L10 NiFe (P4/mmm, #123), +1.2% isotropic strain within the (001) plane
functional: MEAM (force field)
strain energy per atom: 3.414 meV atom⁻¹
mean in-plane stress σ_∥ (positive = tensile): 3.824 GPa

VWN2 (Imm2, #44), [001] axis strained by +2.4%, remaining dimensions unchanged
functional: PBEsol
D(E) averaged from about 0.2 eV below to about 0.2 eV above E_F: 0.542 states/eV per atom
mean Fermi velocity ⟨v_F⟩: 3.708 10⁵ m/s

ordered Sn0.5Ge0.5S (Pmn21, #31), 8 GPa
functional: rVV10
a-axis length: 3.807 Å
unit-cell edge length b: 10.54 Å
c lattice constant: 4.084 Å
theoretical density: 5.175 g/cc
average nearest-neighbor distance: 2.539 Å
d_min(S–first shell): 2.431 Å

Cs2AgGaF6 (Fm-3m, #225)
functional: PBE
average volume per atom: 18.2 Å3/atom

Pb2Si6C7Ge (P3m1), -3.6% biaxial strain in the (0001) plane
functional: rVV10
D(E) averaged from about 0.4 eV below to about 0.4 eV above E_F: 0.172 states/eV per atom

Na6MnTe4 (P63mc, #186), FM
functional: PBEsol
max. atomic spin moment m_s: 4.093 μB

ZrSiC2 (P3m1)
functional: PBE
remark: doubtful
conduction-band effective mass: 0.79 mₑ

wurtzite AlN, 10 GPa
functional: PBEsol
a-axis length: 3.071 Å
c lattice constant: 4.902 Å
theoretical density: 3.399 g/cc
average nearest-neighbor distance: 1.864 Å
d_min(N–first shell): 1.864 Å
distance from N to its farthest first-shell neighbor: 1.876 Å
experiment: AlN (P63mc) at ambient pressure: a = 3.11, c = 4.982 Å (fully relaxed); AlN (wurtzite, P63mc) at ambient pressure: density 3.3 g/cm³ (298 K)

MoCoAl10 (R-3, #148), +2.4% isotropic strain within the (0001) plane
functional: LDA
D(E) averaged from about 0.4 eV below to about 0.4 eV above E_F: 0.470 states/eV per atom
strain energy per atom: 8.998 meV atom⁻¹
mean in-plane stress σ_∥ (positive = tensile): 3.988 GPa

WV3O8 (Pmmm), +4.5% shear strain between [010] and [001]
functional: PET-OMat-S (machine-learned potential)
remark: doubtful: it relaxed to a cell whose proportions differ from the given one's by over 8%
strain energy per atom: 3.502 meV atom⁻¹
shear stress component: 2.267 GPa

InScO3 (R32, #155)
functional: r2SCAN
calculated band gap E_g: 3.53 eV

B3NPAs (P3m1, #156)
functional: PBE
average volume per atom: 10.6 Å3/atom

WRu3O8 (P2/m)
functional: PET-OMat-S (machine-learned potential)
average volume per atom: 11.0 Å3/atom

AlBN2 (P-62m, #189), 4 GPa
functional: rev-vdW-DF2
calculated minimum direct band gap: 2.300 eV

fcc Pt
functional: LDA
D(E) averaged from about 0.2 eV below to about 0.2 eV above E_F: 1.756 states/eV per atom
mean Fermi velocity ⟨v_F⟩: 4.385 10⁵ m/s

BiSbS3, 2D form
functional: HSE06@PBE
remark: doubtful
E_vac − E_CBM: 5.03 eV